crystal & space group & case & functional & remark & result \\
\hline
the gas-phase protolysis RuF5 + (CH3)2NNH2 → Ru(CH3N(CH3)NH)F4 + HF & - & - & PW6B95-D3(BJ)//ωB97X-D3(BJ) & the same calculation in ωB97M-V missed its lab check on activation energies & 298 K activation enthalpy along the spin-quartet route from the free reactants -150.0 kJ/mol \\
pre-reaction complex of the gas-phase ligand exchange NiCl$_{2}$ + GeH$_{4}$ → NiHCl + GeH$_{3}$Cl & - & triplet multiplicity & PW6B95-D3(BJ)//ωB97X-D3(BJ) & not checked against measurements & ΔH(298 K) relative to separated reactants -26.3 kJ/mol \\
alpha-germanium telluride & - & O$_{Te}$ defect & HSE06 & - & r$_{min}$(O–Ge), charge state q = -4 1.92 Å; off-center displacement of O (charge state -4) 1.33 Å \\
ScAl$_{2}$ & Fd$\bar{3}$m, No. 227 & freestanding 1.96-nm-thick (111)-oriented thin film, atomic layers: 17, termination: Al on Sc (both surfaces), as-cut outer layer spacing: 1.64 Å & r2SCAN & - & electronic density of states at the Fermi energy, N(E$_{F}$) 0.494 states/(eV atom) \\
reaction Ir(C2H4)2(acac)* → Ir(C2H4)2* + acac* on Ir(111) precovered with 7.4 Si per nm² & - & 1.61 nm² cell, acac: acetylacetonate & RPBE//rev-vdW-DF2 & the clean surface's value is doubtful & TS energy shift, covered minus clean surface, gas-referenced -1.35 eV \\
OH/H-terminated Si(100)-(2×1) (one of each per dimer, all OH on the same side of the dimer row) & - & surface Si atom (bonded to O and 2 Si, and to O of the adsorbate; 1.4 Å below the adsorbate-free surface's top heavy atom) beside reacted SOCl2 (split into Cl2S (with no bond to the surface) and O (on Si)), 0.85 nm⁻² coverage & r²SCAN ΔSCF on r²SCAN+rVV10 geometries & its lab check passed, but had no case like this; the surface is metastable, as it has a lower form; other products may be lower & BE(Si 2p3/2) relative to E$_{vac}$ of the surface prior to adsorption (single-line experimental calibration) 105.26 eV; ΔBE(Si 2p3/2) vs. the substrate peak 1.69 eV; initial-state contribution to the Si 2p3/2 core-level shift relative to the substrate peak 0.91 eV; final-state contribution to the Si 2p3/2 core-level shift relative to the substrate peak 0.78 eV \\
the first transition state in the aqueous cleavage of the Si-Si bond of Si(SiH3)F2-SiH3 (a cluster model of silicon) by water & - & 6 further explicit waters, in pure water, associative path; at this point: Si-O forms and H transfer & B3LYP-D4/C-PCM & - & r(Si–Si_leaving) 2.356 Å; imag. freq. (abs. value) 608 cm-1; r(Si–O, forming) 1.942 Å; angle of the bond being formed to the leaving-group bond 90 ° \\
amorphous In-Ga-Zn oxide (In:Ga:Zn = 1:3:2) & - & O atom (bonded to 1 In and 3 Zn; to 1 In and 2 Zn without the defect; 3.78 Å from the defect) at an O vacancy holding one H (charge -1; as H on metal; the missing O was bonded to 2 Ga and 1 Zn; nearest metals Ga at 1.5 Å, Ga at 1.7 Å, Zn at 2.3 Å, Ga at 3.2 Å and Ga at 3.3 Å) & LAK on r²SCAN geometries & such values missed their lab check; a learned potential made the glass; metals trap two of the electrons, and in HSE06 such forms are almost never as stable as charge +1 & C_Q(¹⁷O) -2.49 MHz \\
wurtzite GaN & P63mc & Li on Ga's site next to interstitial H, charge +1, spin 1, about Cs symmetry, nucleus: Li with 4 N at 1.91 to 2.25 Å, 1 H at 2.01 Å and 3 Ga at 2.55 to 2.59 Å, part of the defect, 2.05 Å from the atom with the most spin & DD-PBE0 on HSE06 geometries & - & a$_{iso}$(⁷Li) 4.35 MHz; axial component b of the ⁷Li hyperfine tensor (A∥ = A$_{iso}$ + 2b) 2.06 MHz; ⁷Li quadrupolar coupling constant C$_{Q}$ 0.24 MHz; atomic spin population (Voronoi partitioning) 0.066 electrons \\
amorphous indium gallium zinc oxide with an atomic ratio of In:Ga:Zn = 1:4:1 & - & O atom (of a hydroxyl; neighbours Ga at 1.93 Å (which has 5 O), In at 2.30 Å (6 O); H at 0.967 Å; 0.97 Å from the defect) at interstitial H (charge +1; as a hydroxyl; nearest metals Ga at 2.4 Å, In at 2.8 Å, Ga at 2.8 Å, Ga at 3.0 Å and In at 3.1 Å), broadening width 1 eV, energies corrected to reproduce the experimental peak in ZnO & r²SCAN with a full core hole & not checked against measurements; a learned potential made the glass & O K-edge σ$_{abs}$ at peak 1 of 4 1.64 Mb; cross section at the 2nd of 4 maxima in the O K-edge NEXAFS 0.77 Mb; σ$_{peak}$ (O K-edge XAS, peak 3 of 4) 0.73 Mb; O K-edge XAS intensity at the top of peak 4 of 4 (as a cross section) 0.47 Mb \\
the transition state of the gas-phase protolysis BBr(NH2)2 + NH3 → B(NH2)3 + HBr & - & singlet path & ωB97X-D3(BJ) & - & unsigned imaginary frequency ν$_{i}$ 179 cm-1; total Hirshfeld charge of the reactant 1 fragment -0.40 e \\
the reaction Rh(CH2CHCH2)(CO)2* → Rh(CH2CHCH2)(CO)* + CO* on Rh(211) precovered with 7.5 O per nm² & - & 1.07 nm² cell & optB88-vdW//rev-vdW-DF2 & the same calculation in rev-vdW-DF2 missed its lab check on clean surfaces' barriers; the layer rearranges into a higher form than its reference, and a lower one may exist; it binds differently on the clean surface & TS energy shift, covered minus clean surface, gas-referenced 2.11 eV \\
alpha-cristobalite SiO$_{2}$ (101) surface carrying 4.9 × 10¹⁴ single silanols/cm² & - & band of the rock of CH2 bonded to C and Ru (mixed with the wag of CH2 bonded to C and Ru; one mode per cell) at the reacting site after the step O-H* + Ru(EtCp)(dmpd) → O-Ru(dmpd)* + EtCpH (dmpd = 2,4-dimethylpentadienyl), A$_{cell}$ = 1.6 nm² & PBEsol & not checked against measurements; the product may have lower forms; rough, from few k-points & total in-plane IR intensity per cell (both components added) 4.2 km/mol \\
amorphous Ga-Zn oxide (Ga:Zn = 1:2) & - & O atom (bonded to 2 Ga and 1 Zn; 3.61 Å from the defect) (the higher in coupling of 2 such) at an O vacancy (charge +2; the missing O was bonded to 4 Zn; nearest metals Zn at 2.2 Å, Zn at 2.6 Å, Zn at 2.8 Å, Ga at 3.1 Å and Zn at 3.3 Å) & HSE06 on r²SCAN geometries & such values missed their lab check; a learned potential made the glass; includes a lasting rearrangement of the glass & C_Q(¹⁷O) 5.90 MHz \\
reaction Al(CH3CH(CH2)CH3)2(Me-amd)* → Al(CH3CH(CH2)CH3)(Me-amd)* + CH3CH(CH2)CH3* on Al-terminated NiAl(100) & - & Me-amd: N,N'-dimethylacetamidinate & harmonic transition-state theory on rev-vdW-DF2 & this method missed its lab check on barriers; the saddle is mainly another motion than the bond's breaking & log₁₀ of the forward rate constant k$_{f}$ (s⁻¹) at 200 °C 11.7; log₁₀ of the forward rate constant k$_{f}$ (s⁻¹) at 300 °C 11.8; log₁₀ of the forward rate constant k$_{f}$ (s⁻¹) at 400 °C 11.9; log10 of the reverse rate constant in s⁻¹ at 300 °C, per site at unit coverages 2.7; log10 of the reaction probability per gas-surface collision at 300 °C 0.0 \\
ordered Hf$_{0.5}$Zr$_{0.5}$O$_{2}$ & Pc, No. 7 & Sr$_{Hf}$–C$_{O}$ complex, polar orthorhombic phase, Hf and Zr in alternate (001) planes, charge -1, spin 1/2, on the O site with 2 Hf and 1 Zr at a mean 2.11 Å, about C1 symmetry, nucleus: Zr with 7 O at 2.05 to 2.30 Å, 3.55 Å from the atom with the most spin & HSE06 & - & ⁹¹Zr quadrupole coupling constant C$_{Q}$ -29.1 MHz; electric field gradient asymmetry parameter 0.83; atomic spin population (Voronoi partitioning) 0.008 electrons; integrated s spin density inside the atomic PAW sphere 0.001 electrons; PAW-sphere p spin population of the atom 0.001 electrons; atomic d spin population ρ$_{d}$ (PAW sphere) 0.005 electrons \\
AlMo$_{3}$ & Pm$\bar{3}$n, No. 223 & vanadium at the aluminum position & optB86b-vdW on r²SCAN geometries & not checked against measurements & defect formation energy of dissolved V, chemical potentials fixed by bulk V and bulk Al 1.12 eV \\
CHCHCH adsorbate on delta-Ni$_{2}$Si(100) indexed with b < a < c, Ni termination, precovered with Si at 19.1 nm⁻² & - & lateral cell area: 1.05 nm² & rev-vdW-DF2 & the surface itself rearranges; the layer rearranges into a lower form than its reference; an adsorbed state may be short-lived & total net Bader charge summed over the adsorbate atoms -1.87 e; Δφ on adsorption -0.35 eV; highest harmonic vibrational frequency of the adsorbate 3030 cm-1 \\
ZnMe2 adsorbed on bare monoclinic HfO2(-111) & - & molecular adsorbate, areal density 0.76 nm⁻² & r²SCAN+rVV10 & not checked against measurements & adsorbate binding energy E$_{b}$ (more negative = stronger binding) -1.27 eV \\
dissociation of adsorbed Si$_{2}$H$_{6}$ into adsorbed SiH$_{3}$SiH$_{2}$ and H on Cl-covered, Si-terminated tetragonal MoSi$_{2}$(112) (8.1 Cl nm⁻²) & - & lateral cell area: 1.24 nm² & rev-vdW-DF2 & the layer has a lower arrangement that the search missed; the saddle has no imaginary mode on a rigid slab; the surface itself rearranges; the layer rearranges into a higher form than its reference, and a lower one may exist; may include a further rebuilding of the surface & TS Si···H distance (bond cleavage) 1.68 Å; Bader charge on the adsorbate in the transition state (net) 0.02 e; ΔZPE‡ (forward) -0.02 eV \\
amorphous InGaO_x (In/Ga = 1/5) & - & O atom (bonded to 1 In and 2 Ga; 3.82 Å from the defect) at interstitial H (charge +1; as a hydroxyl; nearest metals Ga at 2.4 Å, Ga at 2.5 Å, Ga at 2.9 Å, In at 3.0 Å and Ga at 3.1 Å) & r2SCAN & such values missed their lab check; a learned potential made the glass; includes a lasting rearrangement of the glass & C_Q(¹⁷O) 5.11 MHz; quadrupolar asymmetry parameter η$_{Q}$ 0.23 \\
Co adatom at a close-packed Ag(100) step & - & - & transition-state theory on r²SCAN+rVV10 & this method missed its lab check on barriers & per-path rate constant for hopping along the foot of the step at 25 °C 200000 s⁻¹; per-path rate constant for hopping along the foot of the step at 100 °C 5.9e+06 s⁻¹; per-path rate constant for hopping along the foot of the step at 250 °C 2.7e+08 s⁻¹; per-path rate constant for hopping along the foot of the step at 400 °C 2.3e+09 s⁻¹ \\
amorphous InZnO_x (In/Zn = 1/3) & - & In atom (bonded to 5 O; 3.85 Å from the defect) at an O vacancy (charge 0; the missing O was bonded to 3 In and 1 Zn; nearest metals In at 1.8 Å, In at 2.0 Å, Zn at 2.5 Å, In at 2.7 Å and In at 3.5 Å) & r2SCAN & such values missed their lab check, which had only other elements; a learned potential made the glass; it may ionize in a larger cell & ¹¹⁵In quadrupolar coupling constant C_Q 248 MHz; quadrupolar asymmetry parameter η$_{Q}$ 0.67 \\
bare Al(111) & - & surface Al atom (bonded to 9 Al, and to F of the adsorbate; 0.2 Å above the adsorbate-free surface's top heavy atom) beside reacted hexafluorobutadiene (split into 2 × F (on Al) and C4F4 (on Al)), coverage 0.91 per nm² & r²SCAN ΔSCF on r²SCAN+rVV10 geometries & its lab check passed, but had no case like this; other products may be lower & Al 2p3/2 BE (vs. E$_{F}$, one-point calibration to experiment) 72.84 eV; ΔBE(Al 2p3/2) vs. the substrate peak 0.19 eV; initial-state contribution to the Al 2p3/2 core-level shift relative to the substrate peak -0.07 eV; final-state contribution to the Al 2p3/2 core-level shift relative to the substrate peak 0.26 eV \\